First-principles data

Crystal; System; Functional; Remark; Average length of the bonds undergoing the stretching vibration [Å]
amorphous SiO₂ surface carrying 4.1 × 10¹⁴ OH/cm²; band of the Si-O stretch of OH bonded to Si (3 modes per cell) at the reacting site before the step O-H* + SiMe3Cl → O-SiMe3* + HCl, in-plane cell area of 1.5 nm²; DFT (PBEsol); one small patch, and a learned potential made the glass; 1.627